Computed values

crystal; system; functional; remark; result
gaseous PdH(hfac)⁺; rearranged, cation of: (hexafluoroacetylacetonato)hydridopalladium; ωB97M-V//ωB97X-D3(BJ); -; ground-state 2S + 1 value 2
gaseous RhHCl3F; -; ωB97M-V//ωB97X-D3(BJ); a species has a lower, rearranged form; 2S + 1 of the lowest-energy spin state 3
gaseous MoCl(NCMe)2; name: bis(acetonitrile)chloromolybdenum; ωB97M-V//ωB97X-D3(BJ); -; ground-state 2S + 1 value 2
gaseous MoCl2I3; -; ωB97M-V//ωB97X-D3(BJ); -; 2S + 1 of the lowest-energy spin state 2
gaseous Co(tmeda)(CH3)Cl; tmeda: tetramethylethylenediamine; ωB97M-V//ωB97X-D3(BJ); -; 2S + 1 of the lowest-energy spin state 4
gaseous Cr(CO)4(NCMe)⁺; cation of: (acetonitrile)tetracarbonylchromium; ωB97M-V//ωB97X-D3(BJ); a ground state's spin is unsure; ground-state 2S + 1 value 4
gaseous Fe(CO)3(py); name: tricarbonyl(pyridine)iron; ωB97M-V//ωB97X-D3(BJ); -; ground-state 2S + 1 value 3